When AlNi2Pt6 [C2/m] is calculated with GGA-PBEsol, the DOS near E_F (about ±0.2 eV) is 1.190 states/eV per atom, the near-E_F spin polarization is -20.26 %, the Hill shear modulus is 88.70 GPa, the E_VRH is 238.3 GPa, the largest atomic spin magnetic moment is 0.314 Bohr magnetons and the Hill-averaged Poisson ratio is 0.343. When a (100) film of W2Pt4Ni3 (about 8 Å thick (on the ordered crystal's own axes)) is calculated with HSE03, the DOS near E_F (about ±0.2 eV) is 0.531 states/eV per atom.